First-principles data

DFT (PBEsol) run on Ge1 Pd1 Ti1 [Pnma, no. 62], uniaxially strained by -0.5% along [001] (remark: doubtful: the average over energy may be far from the value at the Fermi level itself, and can even change the other way) finished: density of states within about 0.4 eV of the Fermi level = 0.467 states/eV per atom
DFT-LDA run on Ta2MnAu9 [P4/mmm] finished: density of states within about 0.4 eV of the Fermi level = 1.127 states/eV per atom, spin polarisation near the Fermi level = -16.73 %, largest spin moment on one atom = 4.217 μB
DFT (PBEsol) run on Mn1 Mo1 Nb6 [Cmmm, no. 65] finished: density of states within about 0.4 eV of the Fermi level = 0.881 states/eV per atom, energy relative to the I4/mmm order = -1.272 meV/atom
DFT (PBEsol) run on N1 Ti1 [I4/mmm, no. 139] finished: density of states within about 0.4 eV of the Fermi level = 0.405 states/eV per atom
SCAN+rVV10 run on Pt1 S8 Sn2 Ta1 [P2/m, no. 10], biaxially strained by -1% in the (001) plane (remark: doubtful: the average over energy may be far from the value at the Fermi level itself, and can even change the other way) finished: density of states within about 0.4 eV of the Fermi level = 0.237 states/eV per atom
TASK run on Ta3Nb4C2N5 [R3m], at 8 GPa finished: density of states within about 0.4 eV of the Fermi level = 0.339 states/eV per atom
TPSS run on pyrite-type PdSe2 finished: density of states within about 0.4 eV of the Fermi level = 0.563 states/eV per atom
HSEsol run on Al4 Ni1 Pt2 Rh1 [Imm2, no. 44], uniaxially strained by -1.6% along [010] finished: density of states within about 0.4 eV of the Fermi level = 0.324 states/eV per atom